First-principles data

With DFT (PBEsol), we obtain for orthorhombic InNi2La (space group Pmma, #51) a ΔH_f of -0.43 eV atom⁻¹.